BaPd6O12 in C2/m | r2SCAN | density 6.85 g/cm³
Y6As2Te3Se in C2/m | r²SCAN+rVV10 | electric field gradient V_zz at As 0.49 ×10²¹ V/m² | asymmetry parameter of the electric field gradient at As 0.49 | magnitude of the As quadrupole coupling constant 3.65 MHz | maximum arsenic nuclear quadrupole resonance (NQR) frequency 1.90 MHz | electric field gradient V_zz at Se -0.61 ×10²¹ V/m² | asymmetry parameter of the electric field gradient at Se 0.55